LaYAgAl (P4mm), (110) surface, 5.0 Å film
functional: rev-vdW-DF2
remark: doubtful: it includes the strain energy of another functional's geometry
surface energy γ: 1.09 J m⁻²